Computed values

harmonic transition-state theory on RPBE//rev-vdW-DF2 gives the reaction Ni(dmap)2* → Ni(CH3N(CH3)CH2C(CH3)O)(dmap)* + H* on Al/Ni-terminated NiAl(110) precovered with 1.2 dmap per nm² (1.64 nm² cell, dmap: 1-dimethylamino-2-propoxide) (remark: the layer has a lower arrangement that the search missed; the search may have missed a lower arrangement of the layer; any barrier to entering the layer is left out; may be too fast, as any rise to the separated fragments isn't counted) a log10 of the probability of reaction per impinging gas molecule at 300 °C, provided the layer does not block it of -24.9.

r2SCAN+rVV10//rev-vdW-DF2 gives the reaction Mo(C6H6)* → Mo* + C6H6* on Mo/Si-terminated tetragonal MoSi2(110) (remark: this method puts whole depositions too far uphill) a ΔrE for separately adsorbed species of 1.92 eV.

rev-vdW-DF2 predicts that solid Co(C12H28NSi2)2 (C12H28NSi2 has SMILES CC(C)(C)C(=C[Si](C)(C)C)[N-][Si](C)(C)C) (C2/c phase, molecular solid, 2 formula units in each primitive cell) (remark: this method missed its lab check on differences between like compounds; this functional's sublimation energies depend on the pseudopotentials) has a sublimation energy at 0 K without ZPE of 146.2 kJ/mol, a Δ_subH at 298 K (approximated by static Δ_subE − 2RT) of 141.3 kJ/mol, a cohesive energy of the crystal relative to unrelaxed molecules of 153.5 kJ/mol and a monomer relaxation energy E(optimized) − E(crystal geometry) of -7.3 kJ/mol.

PBEsol ΔSCF on r2SCAN+rVV10 geometries gives a C atom (bonded to 3 H and Pt; one of 3 alike) of intact adsorbed Pt(MeCp)Me3 on non-crystalline Al2O3 carrying 7.2 fluorine atoms per nm² of surface (areal coverage of 0.90 per square nanometer) (remark: its lab check passed, but had no case like this; one small patch, and a learned potential made the glass; the surface is metastable, as it has a lower form) a C 1s BE (vs. E_vac of the adsorbate-free surface, one-point calibration to experiment) of 290.07 eV.

HSE06-D3(BJ)//r2SCAN+rVV10 gives the etch step (*Si)2(*SiCl)SiCl + FNO(g) → (*Si)(*SiCl)SiClF + *Si(NO) (FNO breaking the Si-Si back bond) on Si(100)-(2×1):Cl with one Cl per dimer atom (A_cell = 1.18 nm²) (remark: not checked against measurements; other bonds change too) an energy of reaction (infinitely separated reactants to product) of -5.47 eV.

r2SCAN+rVV10 gives SiMe4 adsorbed on 4H-SiC(0001), with one H on each top Si atom (coverage 1.02 per nm², intact) an E_def(surface) of 0.00 eV, an adsorbate preparation energy of 0.00 eV, an adsorbate-surface interaction energy relative to the deformed fragments of -0.26 eV and an E_ads,nl (nonlocal dispersion part of the adsorption energy) of -0.23 eV.

DD-RSH-CAM predicts that Ti on Ge's site in GeSi3 (space group P-4m2) (an ordered alloy) (remark: less sure for a partly filled d or f shell; this method missed its lab check) has a (0/-) level relative to the valence band maximum of 0.67 eV and a (0/-) level's depth below the conduction band minimum of 0.20 eV.

harmonic transition-state theory on optB88-vdW//rev-vdW-DF2 predicts that the reaction HCOOH* → CHOH* + O* on Ru(10-15) precovered with 1.8 (EtCp) per nm² (1.69 nm² cell) (remark: the same calculation in rev-vdW-DF2 missed its lab check on clean surfaces' barriers; an adsorbed state may be short-lived) has a log10(kf/s⁻¹) at 200 °C of 4.5, a log10(kf/s⁻¹) at 300 °C of 5.9 and a log10(kf/s⁻¹) at 400 °C of 6.9.

HSEsol predicts that a complex of a F-for-O substitution and a B-for-Si substitution in zircon-type hafnium(IV) silicate (global-minimum configuration found for each charge state) (remark: not checked against measurements) has a relaxation volume ΔV_rel of the +1 charge state, Fermi energy at the valence band edge of -2.5 Å^3 and a defect relaxation volume in charge state +1 at EF = E_CBM of 1.1 Å^3.

r2SCAN on r2SCAN+rVV10 geometries predicts that a surface In atom (bonded to 5 O, and to F of the adsorbate; 1.4 Å below the adsorbate-free surface's top heavy atom; one of 2 alike) beside the adsorbed product of the step O-H* + WF6 → O-WF5* + HF on hydroxylated bixbyite In2O3(111), with 3.4 bridging OH per nm² (coverage 0.56 per nm²) (remark: the product may have lower forms) has a ground-state q_Bader(In) of 1.95 e, a q_Bader(In) with the core hole (hole charge included) of 2.39 e and a range of initial-state In 3d5/2 core-level shifts among like atoms (max − min) of 0.12 eV.

hybrid DFT (HSE06) predicts that a complex of a H interstitial and a Si-for-La substitution in hexagonal lanthanum sesquioxide (charge +1, spin 1/2, about C1 symmetry, nucleus: H with 1 O at 0.97 Å and 2 La at 2.79 to 2.82 Å, part of the defect, 2.79 Å from the atom with the most spin) (remark: this charge is never the stable one; probably depends on the cell's size) has a ¹H principal hyperfine coupling constant (smallest in magnitude) of -0.46 MHz, a ¹H A-tensor principal component of second-largest magnitude of -0.81 MHz and a largest-magnitude principal value of the ¹H hyperfine tensor of 1.87 MHz.

ωB97M-V//ωB97X-D3(BJ) predicts that gaseous LaH(NEtMe)2 (name: bis(ethylmethylamido)hydridolanthanum) has a ΔE for cation relaxation from the neutral equilibrium structure of -0.72 eV and an anion relaxation energy (E_relaxed − E_neutral geometry) of -0.10 eV.

RPBE on r2SCAN+rVV10 geometries predicts that one Zr atom on free-standing monolayer 1H-MoTe2 with two Te vacancies, one in each face and as close as they can be (remark: not checked against measurements; a trap on the path costs more to leave; leaving the opening costs more) has a penetration barrier through the sheet from the landing site of 0.91 eV.

hybrid DFT (HSE06) gives a complex of a C-for-N substitution and antisite B on the N sublattice in h-boron nitride (space group #194) (at the measured lattice, charge 0, spin 1/2, about C1 symmetry, nucleus: C with 4 B at 1.50 to 1.87 Å, part of the defect, 1.87 Å from the atom with the most spin) a ¹³C isotropic hyperfine parameter a_iso of 12.4 MHz, a ¹³C anisotropic hyperfine parameter b (A∥ = a + 2b) of 9.28 MHz, a Voronoi spin population of the atom of 0.076 electrons, a local s-channel spin population (PAW-sphere projection) of 0.003 electrons and a PAW-sphere p spin population of the atom of 0.041 electrons.

DFT (r2SCAN) gives an O atom (bonded to 3 In and 1 Zn; 3.15 Å from the defect) at interstitial H (charge -1; as H on metal; nearest metals In at 1.9 Å, In at 2.0 Å, Zn at 2.7 Å, In at 3.2 Å and In at 3.4 Å) in amorphous ternary oxide containing indium and zinc in a mole ratio of 5 to 1 (remark: such values missed their lab check; a learned potential made the glass; usually not the lowest form at this charge; the sign means little, as η is near 1) a C_Q(¹⁷O) of -1.75 MHz and a quadrupolar asymmetry parameter ηQ of 0.94.

rev-vdW-DF2//r2SCAN+rVV10 gives the reaction O-Cu(hfac)* + H2 → O-CuH* + Hhfac (co-reactant's ligand exchange; following O-H* + Cu(hfac)2 → O-Cu(hfac)* + Hhfac; the grafted Cu is bonded to one O of the surface) on α-cristobalite SiO2(101) with 4.9 Q3 silanols (single Si-OH) per nm² (in-plane supercell area 1.63 nm²) (remark: r2SCAN+rVV10 missed its lab check on barriers) a forward reaction barrier from the adsorbed state of 1.00 eV, an apparent activation energy (TS relative to the separated reactants) of 0.91 eV, a barrier for the back reaction of the adsorbed products of 0.08 eV and an overall activation energy, largest rise from any state to a later one, with desorption included of 1.41 eV.

rev-vdW-DF2 gives the band of the antisymmetric Hf-O stretch of O bonded to four Hf (mixed with the symmetric Hf-O stretch of OH bonded to two Hf; Hf-O stretch of O bonded to C and Hf; one mode per cell) at the reacting site after the step O-H* + Hf(OMe)4 → O-Hf(OMe)3* + MeOH on hydroxylated monoclinic HfO2(-111), with 2.3 terminal OH and 2.3 bridging OH per nm² (1.3 nm² cell) (remark: the product may have lower forms) an average interatomic distance in the bonds that stretch of 2.156 angstrom.

r2SCAN+rVV10//rev-vdW-DF2 predicts that the surface reaction Si2H6_ads → SiH3SiH2_ads + H_ads on Rh(211) with 5.6 × 10¹⁴ cm⁻² of preadsorbed Cl (slab cell with a surface area of 1.07 nm²) (remark: the same calculation in rev-vdW-DF2 missed its lab check on clean surfaces' barriers; a bond is so stretched that an adsorbate may be little more than its pieces; an adsorbed state may be short-lived; the saddle has no imaginary mode on a rigid slab; the saddle is mainly another motion than the bond's breaking; the slab's lower magnetic state isn't used) has a reverse reaction barrier with respect to separately adsorbed products of 2.60 eV.

DFT (PBEsol) predicts that diffusion of Co-site Re via Co vacancies in hcp cobalt metal (path: the lowest for long-range travel) (remark: a rival form or path lies close; the same calculation in RPBE missed its lab check) has a volume of migration, defined as +∂Em/∂p of 2.0 Å^3, a strain derivative of the migration barrier for biaxial strain in the (001) plane (tensile positive) of -31 meV/%, a min. dE_m/dε over orientations (uniaxial stress ∥ [100], tensile ε > 0) of -40 meV/% and a max. dE_m/dε over orientations (uniaxial stress ∥ [100], tensile ε > 0) of 52 meV/%.

PBEsol on HSE06 geometries predicts that an Ir-for-Ti substitution in rutile titanium(IV) oxide (space group #136) (charge +3, spin 1, about D2h symmetry, nucleus: Ir with 6 O at 1.88 to 1.89 Å, part of the defect and with the most spin) (remark: the ground state is unsure) has a Voronoi spin population of the atom of 0.892 electrons.

r2SCAN+rVV10 on rev-vdW-DF2 geometries gives an ordered monolayer of the thiol C11H25NS (R-SH → RS* + H*, R = 11-aminoundecyl, H* on a surface anion) on adsorbate-free wurtzite-structure ZnO(10-10) (1-molecule cell, 2.98 molecules/nm²) (remark: this kind of calculation missed its lab check; such changes were mostly too negative) a work function change upon coating (vacuum level shift, no band bending) of -0.85 eV.

LAK on r2SCAN geometries gives a Zn atom (bonded to 4 O; 3.66 Å from the defect) (the lower in coupling of 2 such) at an O vacancy holding one H (charge -1; as H on metal; the missing O was bonded to 1 In and 2 Zn; nearest metals Zn at 1.7 Å, Zn at 1.9 Å, In at 2.1 Å, Zn at 3.3 Å and Zn at 3.5 Å) in amorphous In-Zn oxide (In:Zn = 1:1) (remark: such values missed their lab check; a learned potential made the glass; it may ionize in a larger cell; metals trap two of the electrons, and in HSE06 such forms are almost never as stable as charge +1) a ⁶⁷Zn quadrupolar coupling constant C_Q of -20.6 MHz.

r2SCAN+rVV10 predicts that the etch step *Al + *OH + HCl(g) + H2O(g) → *Al-Cl + H2O(g) + H2O(g) (HCl turning OH into H2O, with H2O as the proton's relay) on AlN(0001) surface with three quarters of its outermost Al atoms capped by OH and the remainder by H2O (A_cell = 1.00 nm²) (remark: the polar slab has an unscreened field; the surface is metastable, as it has a lower form) has a ZPVE correction to ΔE_coads of the two molecules in the pre-reaction state of 0.18 eV.

rev-vdW-DF2 on r2SCAN+rVV10 geometries predicts that one Ga atom on suspended single-layer 1H-MoTe2 with two vertically aligned Te vacancies, one per face (remark: the same calculation in r2SCAN+rVV10 missed its lab check; at its deepest site the atom has taken the place of one Mo, which it pushed off) has a −ΔE_ads at the most stable site, relative to the free atom of 2.62 eV and a ΔE at the most stable site, relative to an adatom on the defect-free sheet of -1.38 eV.

DFT (PBEsol) gives polar orthorhombic (Pca21) HfO2 with Ca on 6.25% of the cation sites and compensating vacancies on 3.12% of the O sites ((111) film at 0% biaxial strain, one quasi-random Hf30Ca2O62 cell, uniform polarization reversal through the tetragonal structure) (remark: not checked against measurements; the tetragonal structure is distorted) a ferroelectric switching energy barrier of 52.1 meV per formula unit, a total energy change on polarization reversal with the dopant configuration frozen of 37.8 meV per formula unit and a ½ΔP on switching, c-axis component of 45.2 μC/cm2.

r2SCAN+rVV10 with PBEsol's Born charges and ε∞ predicts that an anatase-phase TiO2/HfO2 superlattice with (001) interfaces (5 and 1 cation planes in turn, stress-free, space group C2, the ideal anatase cell's axes a ≤ b, single domain at 0 K and fixed strain) (remark: this method missed its lab check; functionals disagree on whether it's polar) has an average total (electronic + ionic) dielectric constant of 124, a static dielectric constant perpendicular to the layers of 23.6, a static κ along the a axis of 174, a static κ along the b axis of 174 and a c-axis static dielectric constant of 23.6.

r2SCAN+rVV10 gives cadmium-doped wurtzite ZnS (50% of cation sites) (stress-free, Zn24Cd24S48 SQS supercell, one configuration) a mean BEC of Zn perpendicular to c of 1.99 e, a mean Z*33 of Zn (3 ∥ c) of 2.08 e, a mean BEC of Cd perpendicular to c of 2.09 e, a mean Z*33 of Cd (3 ∥ c) of 2.18 e, a mean BEC of S perpendicular to c of -2.04 e and a mean Z*33 of S (3 ∥ c) of -2.13 e.

DFT (r2SCAN) gives F on N's site next to a vacancy of Ga in wurtzite GaN (space group P63mc) (in its lowest form at each charge) (remark: not checked against measurements) a minimum principal component of the elastic dipole tensor for q = 0 (positive = expansive) of 2.8 eV, a second-largest principal component of the elastic dipole tensor for charge state 0 (positive if the defect expands the lattice) of 5.4 eV and a P1 in the 0 charge state (elastic dipole principal values ordered P1 ≥ P2 ≥ P3, positive for dilatation of the crystal) of 6.6 eV.

RPBE ΔSCF on r2SCAN+rVV10 geometries gives an F atom (bonded to 2 Pd of the surface) of reacted ClF3 (split into Cl (on Pd) and 3 × F (on Pd)) on bare Pd(111) slab (areal coverage of 0.95 per square nanometer) (remark: its lab check passed, but had no case like this; other products may be lower) an EB(F 1s) (EF = 0, calibrated to one experimental line) of 681.93 eV.

PBEsol on HSE06 geometries predicts that Mn on Si's site in Si2N2O (space group Cmc21) (charge +1, spin 1, about C1 symmetry, nucleus: N with 1 Mn at 1.75 Å and 2 Si at 1.75 to 1.77 Å, 1.75 Å from the atom with the most spin) has a ¹⁴N Fermi contact hyperfine constant of -3.03 MHz, a ¹⁴N anisotropic hyperfine constant b (A∥ = a + 2b) of -1.11 MHz, a CQ(¹⁴N) of 1.18 MHz and a Voronoi spin population of the atom of 0.044 electrons.

HISS predicts that an O vacancy near the interface of amorphous SiO2 on amorphous InGaZnO4 (model 2) (0.5 Å into the amorphous InGaZnO4 from interface 2) (remark: one site in one model; a metastable level in HSE06; the defect moves or rebonds away from this site; the same calculation in HSE06 missed its lab check) has a thermodynamic transition level ε(+1/0) relative to the valence band maximum of amorphous InGaZnO4 of 2.06 eV.

HSE06 on r2SCAN geometries gives an In atom (bonded to 6 O; 3.40 Å from the defect) at interstitial H (charge -1; as H on metal; nearest metals In at 1.8 Å, In at 1.9 Å, In at 3.0 Å, In at 3.4 Å and Zn at 3.7 Å) in amorphous In-Zn oxide (In:Zn = 2:1) (remark: such values missed their lab check, which had only other elements; a learned potential made the glass; usually not the lowest form at this charge; includes a lasting rearrangement of the glass) a C_Q(¹¹⁵In) of -180 MHz.